Calculated properties

| compound | symmetry | case | method | remark | result |
|---|---|---|---|---|---|
| bare Cu(111) slab | - | Cl atom (bonded to Ge, and to Cu of the surface; one of 2 alike) of intact adsorbed GeCl2, coverage 1.14 per nm² | r2SCAN ΔSCF on r2SCAN+rVV10 geometries | its lab check passed, but had no case like this; at best metastable, as a reacted form is lower | BE(Cl 2p3/2) relative to the Fermi edge with single-line experimental calibration 198.38 eV |
| amorphous mixed oxide of indium, gallium and zinc in the atomic proportions 3:1:2 | - | In atom (bonded to 6 O; 3.75 Å from the defect) at interstitial H (charge -1; as H on metal; nearest metals Zn at 1.7 Å, In at 1.9 Å, In at 2.2 Å, In at 2.8 Å and In at 3.2 Å) | r2SCAN | such values missed their lab check, which had only other elements; a learned potential made the glass; usually not the lowest form at this charge | QCC C_Q for In-115 -203 MHz; quadrupolar asymmetry parameter ηQ 0.29 |
| hydroxylated α-Al2O3(0001), with 15.3 bridging OH per nm² | - | reaction O-H* + (O)2HfCl2* → (O)3HfCl* + HCl (later ligand exchange; following O-H* + HfCl4 → O-HfCl3* + HCl and then O-H* + O-HfCl3* → (O)2HfCl2* + HCl; the grafted Hf is bonded to two O and one OH of the surface), 1.37 nm² cell | ωB97M-V//r2SCAN+rVV10 | r2SCAN+rVV10 missed its lab check on barriers; a lower path may exist; may be largely strain; the saddle may be that of another motion | activation energy 2.07 eV; barrier for the back reaction out of an intermediate 0.05 eV |
| Mg,Nb-codoped polar orthorhombic ZrO2 (Pca2₁) with 6.25% Mg and 12.5% Nb on the cation sites | - | stress-free, one quasi-random Zr26Nb4Mg2O64 cell, uniform polarization reversal through the tetragonal structure | r2SCAN+rVV10 | - | transition-state cell volume normalized per cation site 33.65 Å^3; computed energy band gap (at the transition state) 3.54 eV |
| amorphous mixed oxide of indium, gallium and zinc in the atomic proportions 4:2:3 | - | O atom (bonded to 2 In and 2 Zn; 2.62 Å from the defect) at an O vacancy with one H 3.5 Å away (charge -1; as H on metal; the missing O was bonded to 3 In and 1 Zn; the metals nearest to the vacant site are In at 1.9 Å, In at 2.2 Å, In at 2.2 Å, In at 2.4 Å and Zn at 2.9 Å) | r2SCAN | not checked against measurements; a learned potential made the glass; it may ionize in a larger cell; metals trap two of the electrons, and in HSE06 such forms are almost never as stable as charge +1; without the cell's charged background, about 0.2 eV higher per unit of positive charge; with the core hole its sign may differ | initial-state O 1s core-level binding energy shift relative to the O average in the defect-free film 0.07 eV; O 1s BE shift (initial state only, same atom, defective minus pristine) -0.19 eV |
| near-interface germanium interstitial in HfO2/SiO2/strained Si0.75Ge0.25(001) (lattice-matched in plane to Si) | - | 2.3 Å into the amorphous SiO2 from interface 4, the lower (001) face of Si0.75Ge0.25 against SiO2, bonded to 3 O at charge +2, bonded to 1 H + 1 O + 1 Si at charge 0 | HSE06 | one site in one model; one charge is only metastable; the defect moves or rebonds away from this site; this method missed its lab check; includes rebonding | mass-weighted atomic displacement on charge capture or emission, ΔQ (+2/0) 21.4 amu^½ Å |
| Ru(CO)4(ads) on RuAl(110) with Al/Ru termination | - | - | r2SCAN+rVV10//rev-vdW-DF2 | the same calculation in rev-vdW-DF2 missed its lab check; a bond is so stretched that an adsorbate may be little more than its pieces; a ligand is bound by another atom than usual; the slab's lower magnetic state isn't used | adsorbate binding energy (negative = attractive) -6.19 eV; formation energy ΔEf with respect to solid ruthenium and gaseous CH4, H2O and H2 4.04 eV |
| ZrB2 | P6/mmm | dissolved Pd, rich limits set by the pure elements or spontaneous vacancies, ignoring other compounds | optB86b-vdW on r2SCAN geometries | the same calculation in r2SCAN missed its lab check; may not be converged with the cell's size; this route is in doubt | activation energy for Zr-vacancy-mediated diffusion at equilibrium under Zr-rich conditions, referenced to the most stable site 12.20 eV; equilibrium activation energy Q for diffusion via Zr vacancies in the B-rich limit, measured from its lowest-energy site 6.42 eV |
| Mg/Rh(111) (single adatom, B step, triangular microfacet) | - | - | RPBE | the same calculation in r2SCAN+rVV10 missed its lab check on barriers | hop barrier on the terrace at the top of the step 0.078 eV; Ea for hopping along the step foot 0.246 eV; barrier for adatom descent by rolling over the step edge, from the upper-edge site 0.540 eV; Schwoebel barrier for hopping over the step edge (descent saddle less terrace saddle) 0.511 eV; Eex for descent of the step (from the upper edge) 0.648 eV; ΔEES for the exchange mechanism, ETS(descent) − ETS(terrace) 0.618 eV |
| α-cristobalite SiO2(101) with a single-silanol surface concentration of 4.9 × 10¹⁴ cm⁻² | - | reaction O-SiMe2Cl* + H2O → O-SiMe2(OH)* + HCl (co-reactant's ligand exchange; following O-H* + SiMe2Cl2 → O-SiMe2Cl* + HCl; the grafted Si is bonded to one O of the surface), 1.63 nm² cell | transition-state theory on HSE06-D3(BJ)//r2SCAN+rVV10 with a CCSD(T) cluster correction | r2SCAN+rVV10 missed its lab check on barriers; a higher saddle may lie on the way | base-10 logarithm of the forward reaction rate constant (s⁻¹) from the adsorbed complex at 300 °C 0.8; base-10 logarithm of the forward reaction rate constant (s⁻¹) from the adsorbed complex at 400 °C 2.3 |
| wurtzite AlN with 8.33% Li and 8.33% P on the cation sublattice | - | stress-free, one quasi-random Al40Li4P4N48 cell, uniform polarization reversal through the layered hexagonal structure | r2SCAN+rVV10 | - | transition-state cell volume normalized per cation site 19.35 Å^3; (c/a)_TS 1.292; computed energy band gap (at the transition state) 2.08 eV |
| Mg-doped zinc-blende BeO (4.17% of cations replaced) | - | stress-free, one quasi-random Be46Mg2O48 cell | HSE06 on r2SCAN+rVV10 geometries | not checked against measurements | E − Ewz 20.2 meV per formula unit |
| iridium silicide IrSi | Pnma, no. 62 | Si-site Na, rich limits set by the pure elements or spontaneous vacancies, ignoring other compounds | r2SCAN | not checked against measurements; may not be converged with the cell's size | Na impurity formation energy in the Ir-rich limit, referenced to bulk Na 2.14 eV; Na impurity formation energy in the Si-rich limit, referenced to bulk Na 3.60 eV |
| bromine-terminated silicon (100) in the 2×1 reconstruction (one Br at each end of every dimer) | - | one impact of a neutral 25 eV Kr atom, incident along the normal, on a line that passes 0.93 Å from Br 2.1 Å above the top and 0.70 Å from Si at the top, slab at 0 K, at the moment of the greatest force on the projectile | r2SCAN molecular dynamics | one trajectory, not a mean | total force on the impinging particle 28.4 eV/Å; distance from the impinging particle to its closest bromine neighbor 1.87 Å; projectile depth d below the host's uppermost atom (d < 0 above it) -3.44 Å; kinetic energy of the projectile 10.42 eV |
| free-standing fluorite-type CeO2 (Fm-3m) nanosheet with (100) faces and 4 cation layers | - | bare | HSE06 on r2SCAN+rVV10 geometries | this method missed its lab check; the k-mesh can miss a band edge | IE from the bulk valence band edge (two-face mean) 8.25 eV |
| Ta4N5 | I4/m | F trapped at a vacancy of Ta | r2SCAN | not checked against measurements | log₁₀(N_vac/N_host) for a trapped F fraction of 0.5 at T = 100 °C -13.6; log₁₀(N_vac/N_host) for a trapped F fraction of 0.5 at T = 400 °C -7.7; log₁₀(N_vac/N_host) for a trapped F fraction of 0.5 at T = 800 °C -4.9 |
| Zn0.67Mg0.33O in the NaCl (B1) structure with 12.5% yttrium on the metal sites and compensating metal vacancies on 6.25% of them | - | stress-free, one quasi-random Zn23Mg16Y6O48 cell | r2SCAN+rVV10 | - | effective coordination number of Zn 5.5; d_mean(Zn), bond length 2.119 Å; effective coordination number of Mg 5.8; d_mean(Mg), bond length 2.115 Å; effective coordination number of Y 5.5; d_mean(Y), bond length 2.209 Å |
| the gas-phase protolysis SiCl(CH3)3 + CH3C(O)OH → Si(CH3)3(OC(CH3)(O)) + HCl | - | - | ωB97M-V//ωB97X-D3(BJ) | - | Eckart tunnelling correction κ for the highest-energy TS at 100 °C 1; Eckart tunnelling correction κ for the highest-energy TS at 200 °C 1; Eckart tunnelling correction κ for the highest-energy TS at 300 °C 1; Eckart tunnelling correction κ for the highest-energy TS at 400 °C 1 |
| breaking of the Sn-O bond in a cluster model of SnO, Sn(OH)-OSnOH, on reaction with OH⁻ in the aqueous phase | - | 3 further explicit waters, etchant at 1 mol/L, hydrolysis | ωB97M-V/SMD//B3LYP-D4 | this method missed its lab check; rough, as its top isn't a saddle; the metal has fewer neighbors than in many solids, so may react far more easily than its film; the metal may hold too few waters; ωB97M-V's barriers on metals are below measured ones; forms with a further bridge, which can be much lower, were left out | effective activation Gibbs energy at 25 °C (maximum rise above the lowest preceding minimum, reactants included) 30.7 kJ mol⁻¹; log10 of the reaction rate per bond in 1/s from the Eyring equation at 25 °C with 1 M etchant 7.4 |
| O diffusion toward the surface at the Si-terminated (021) face of C49-phase TiSi2 | - | axes a < c < b, the most weakly bound atom of an adsorbed layer of 4.9 O atoms/nm² (4 per cell), with the others left on the surface, from its most stable site 2.37 to 4.73 Å deep to that up to 2.37 Å deep | r2SCAN+rVV10 + harmonic transition-state theory on rescaled rev-vdW-DF2 geometries and vibrations | not checked against measurements; the real surface would probably be partly covered by its own adatoms | decimal logarithm of the rate constant k in reciprocal seconds at 200 °C 6.3; decimal logarithm of the rate constant k in reciprocal seconds at 300 °C 7.5; decimal logarithm of the rate constant k in reciprocal seconds at 400 °C 8.3 |
| amorphous In-Ga-Zn oxide (In:Ga:Zn = 1:4:1) | - | metal with a share of the trapped electrons at an O vacancy (charge 0) | r2SCAN | such values missed their lab check; a learned potential made the glass; some sites include a lasting rearrangement of the glass | average absolute value of e²qQ/h (C_Q) for ⁶⁷Zn at 4 such sites occupied by zinc 26.3 MHz; ⁶⁷Zn C_Q magnitude (min of 4 Zn sites) 14.3 MHz; maximum absolute nuclear quadrupole coupling constant C_Q of zinc-67 among 4 sites where that atom is zinc 43.2 MHz; 1σ scatter of absolute ⁶⁷Zn C_Q values over 4 sites occupied by Zn 14.3 MHz; arithmetic mean of the unsigned ⁷¹Ga quadrupole couplings C_Q (eQV_zz/h) at 44 such gallium sites 20.9 MHz; magnitude of the weakest ⁷¹Ga NMR quadrupolar coupling C_Q among 44 such Ga sites 6.1 MHz |
| ferroelectric LiTaO3 | R3c, no. 161 | Pt at an interstitial site | HSE06 | the guest may have taken a host atom's site | r_min(Pt–O), charge state q = +6 1.90 Å; r_min(Pt–O), charge state q = +5 1.92 Å; r_min(Pt–O), charge state q = +4 1.99 Å; r_min(Pt–O), charge state q = +2 2.03 Å |
| amorphous Ga-Zn mixed oxide with a molar Ga-to-Zn ratio of 5:1 | - | O atom (of a hydroxyl; neighbours Ga at 1.90 Å (which has 3 O), Ga at 1.97 Å (5 O); H at 0.968 Å; 0.97 Å from the defect) at interstitial H (charge -1; as a hydroxyl; nearest metals Ga at 2.4 Å, Ga at 2.5 Å, Zn at 2.8 Å, Ga at 2.9 Å and Ga at 3.0 Å) | HSE06 ΔSCF on r2SCAN geometries | a learned potential made the glass; metals trap two of the electrons; includes a lasting rearrangement of the glass; without the cell's charged background, about 0.2 eV higher per unit of positive charge | O 1s core-level shift (CLS) from the mean O binding energy in the pristine film 0.89 eV |
| GaN (wurtzite), In content 16.7% of cation sites | - | (0001) film at -2% biaxial strain, one quasi-random Ga40In8N48 cell, lowest unconstrained path found for polarization reversal in 48 formula units | LDA | not checked against measurements | barrier height for polarization switching 129.1 meV per formula unit |
| 2H-AlN | - | Al-site Zr neighboring H at an interstitial site, charge -1, Cs symmetry, local vibrational mode: the 3rd highest of 3 | PBEsol at r2SCAN's lattice | - | ω_harm 1199 cm⁻¹ |
| one N atom on suspended graphene with a hexagonal hexavacancy whose 6 edge carbons are substituted with O | - | - | transition-state theory on HSE06-D3(BJ) on r2SCAN+rVV10 geometries | not checked against measurements; bonds of the sheet break open; only between two bound sites, not for getting free; leaving the opening costs more; rough, by a factor of ten or more; no tunnelling | log_10[k(25 °C)/s⁻¹] for crossing the sheet-penetration barrier from the site where it lands 5.4; log_10[k(400 °C)/s⁻¹] for crossing the sheet-penetration barrier from the site where it lands 9.7 |
| 4H-SiC | P63mc | C on Si's site next to C on Si's site, 4H polytype, charge +2, on the Si site with 4 C at 1.88 to 1.89 Å, atom: Si with 4 C at 1.86 to 1.96 Å, 2.9 Å from the defect | HSE06 ΔSCF on r2SCAN geometries | such values missed their lab check; the frozen core may make Si's shifts 10 to 20% too large | Si 2p XPS chemical shift vs. the equivalent site in the defect-free crystal 0.89 eV; Si 2p BE shift referenced to the mean over Si sites in the pristine host 0.87 eV |
| vacancy-compensated Ca-doped Pca2₁ ZrO2, Ca on 6.25% of cation sites and vacancies on 3.12% of O sites | - | (001) film at +2% biaxial strain, one quasi-random Zr30Ca2O62 cell, uniform polarization reversal with the polar and spacer layers swapping roles | r2SCAN+rVV10 | the polar phase is strongly distorted | average anion displacement relative to the cations 0.401 Å; path-averaged effective charge of an anion -1.95 e |
| Sc,V co-doped antipolar orthorhombic Pbca HfO2 with 3.12% Sc and 3.12% V on the cation sites | - | stress-free, one quasi-random Hf30ScVO64 cell | HSE06 on r2SCAN+rVV10 geometries | not checked against measurements | ΔE vs. Pca2_1 -1.8 meV per formula unit |
| atomic N adsorbed on Pt(111), with a quarter layer of O in fcc hollows (2×2) | - | coverage 0.94 per nm² | r2SCAN+rVV10 | the program warned about an electronic state; a lower site may have been missed; at best metastable, as a reacted form is lower in r2SCAN+rVV10; a bond of the surface opens | shortest interfacial N-Pt bond, adsorbate N to substrate Pt 2.04 Å; shortest interfacial N-O bond, adsorbate N to substrate O 1.24 Å |
| protolytic elimination of CH4 from Al(CH3O)2(CH3) + CH3OH to form Al(CH3O)3 in the gas phase | - | - | ωB97X-D3(BJ) | - | change in entropy from reactants to products at 298 K and 1 bar -36.6 J/(mol K); zero-point vibrational energy contribution to the heat of reaction 0.2 kJ mol⁻¹ |
| ZnO(0001) (wurtzite, hydroxylated, 5.6 bridging OH/nm²) | - | surface O atom (bonded to H and Zn; accepting an H bond from O; 0.7 Å above the adsorbate-free surface's top heavy atom) beside reacted H2O2 (split into HO2 (on Zn) and H (on O)), coverage 0.92 per nm² | HSE06 ΔSCF on r2SCAN+rVV10 geometries | the slab has an unscreened polarization field; the slab's own field lowers the top's lines by roughly 0.2 eV against the substrate's; other products may be lower | BE(O 1s) relative to E_vac of the surface prior to adsorption (single-line experimental calibration) 534.12 eV; ΔBE(O 1s) vs. the substrate peak 1.01 eV |